First-principles data

With HSE06 ΔSCF on r²SCAN geometries, we obtain for a pair made of a substitutional carbon impurity at the aluminum site and a substitutional fluorine impurity at the oxygen site in corundum (Al2O3) (charge 0, atom: C with 3 O at 1.49 to 1.52 Å and 1 Al at 2.11 Å, part of the defect) (remark: such values missed their lab check) a C 1s XPS chemical shift vs. C on the Al site (q = +1) of -4.55 eV.
With r²SCAN ΔSCF on r²SCAN+rVV10 geometries, we obtain for a C atom (in C8H10O2Ru; bonded to O and Ru, and to Rh of the surface; one of 2 alike) of the adsorbed product of the step Ru(dmbd)(CO)3 → Ru(dmbd)(CO)2* + CO* (dmbd = 2,3-dimethylbutadiene) on clean Rh(111) surface (1.01 nm⁻² coverage) (remark: not checked against measurements; the product may have lower forms) a shift in carbon 1s binding energy, after adding the work function of the surface without adsorbates, from that of carbon bonded to oxygen and ruthenium in Ru(dmbd)(CO)3 vapor of -2.34 eV, an initial-state part of the C 1s shift (relative to C bonded to O and Ru in gaseous Ru(dmbd)(CO)3, after adding the adsorbate-free surface's work function) of 0.31 eV and a final-state (screening) part of the C 1s shift (relative to C bonded to O and Ru in gaseous Ru(dmbd)(CO)3, after adding the adsorbate-free surface's work function) of -2.65 eV.
With r²SCAN ΔSCF on r²SCAN+rVV10 geometries, we obtain for a C atom (in a molecule with no bond to the surface; bonded to 2 C and S) of intact adsorbed PhSH on amorphous SiO2 bearing 4.1 silicon-bound CH3 groups per square nanometer (0.69 nm⁻² coverage) (remark: not checked against measurements; one small patch, and a learned potential made the glass) a core-level C 1s binding-energy shift (relative to C bonded to 2 C and S in gaseous PhSH) of -1.04 eV, an initial-state part of the C 1s shift (relative to C bonded to 2 C and S in gaseous PhSH) of -0.25 eV and a final-state (screening) part of the C 1s shift (relative to C bonded to 2 C and S in gaseous PhSH) of -0.79 eV.
Calculations on a C atom (in C9H17HfN2; bonded to H, 2 C and Hf; one of 5 alike) of the adsorbed product of the step HfCp(NMe2)3 → Hf(C5H5)(NMe2)2* + NMe2* on clean Si(100)-p(2×2) with buckled dimers (0.85 nm⁻² coverage) with HSE06 ΔSCF on r²SCAN+rVV10 geometries (remark: not checked against measurements; the product may have lower forms) yield a C 1s XPS chemical shift vs. C bonded to H, 2 C and Hf in the free HfCp(NMe2)3 molecule of 0.22 eV.
With RPBE ΔSCF on r²SCAN+rVV10 geometries, we obtain for a C atom (in C2H5S; bonded to 2 H, C and S) of reacted EtSH (split into C2H5S (on Ta) and H (on Ta)) on clean Ta(110) surface (0.81 nm⁻² coverage) (remark: not checked against measurements; other products may be lower) a core-level C 1s binding-energy shift (relative to C bonded to 2 H, C and S in gaseous EtSH, after adding the adsorbate-free surface's work function) of -1.78 eV.
With RPBE ΔSCF on r²SCAN+rVV10 geometries, we obtain for a C atom (in C5H5; bonded to H and 2 C) of the adsorbed product of the step RuCp2 → Ru(C5H5)* + C5H5* on clean Cu(111) surface (1.14 nm⁻² coverage) (remark: not checked against measurements; the product may have lower forms) a work-function-corrected C 1s BE shift (adsorbate-free surface Φ added) relative to C bonded to H, 2 C and Ru in gas-phase Ru(C5H5)2 of -1.19 eV.
Calculations on a C atom (in C4H9S; bonded to 2 H and 2 C; one of 2 alike) of reacted BuSH (split into C4H9S (on Mo) and H (on Mo)) on Mo(110) with half a monolayer of O adsorbed at three-fold hollows in a (2×1) pattern (0.89 nm⁻² coverage) with PBEsol ΔSCF on r²SCAN+rVV10 geometries (remark: not checked against measurements; other products may be lower; the hole is probably overscreened in this small cell) yield a core-level C 1s binding-energy shift (relative to C bonded to 2 H and 2 C in gaseous BuSH, 1.52 and 1.53 Å from its heavy neighbours, after adding the adsorbate-free surface's work function) of -0.89 eV.
Calculations on a C atom (bonded to 2 H, O and C) of intact adsorbed EtOH on clean Ru(0001) surface (0.99 nm⁻² coverage) with r²SCAN ΔSCF on r²SCAN+rVV10 geometries (remark: not checked against measurements) yield a core-level C 1s binding-energy shift (relative to C bonded to 2 H, O and C in gaseous EtOH, after adding the adsorbate-free surface's work function) of -0.95 eV, an initial-state part of the C 1s shift (relative to C bonded to 2 H, O and C in gaseous EtOH, after adding the adsorbate-free surface's work function) of 1.59 eV and a final-state (screening) part of the C 1s shift (relative to C bonded to 2 H, O and C in gaseous EtOH, after adding the adsorbate-free surface's work function) of -2.54 eV.